HSE06 on r2SCAN geometries predicts that an O atom (bonded to 2 In and 1 Zn; 3.74 Å from the defect) at an O vacancy (charge 0; the missing O was bonded to 1 In, 2 Ga and 1 Zn; nearest metals Ga at 1.5 Å, Ga at 1.7 Å, Zn at 2.2 Å, In at 2.4 Å and Ga at 3.5 Å) in InGaZnO4 in the amorphous state (remark: such values missed their lab check; a learned potential made the glass) has a quadrupole coupling C_Q of ¹⁷O of 4.97 MHz.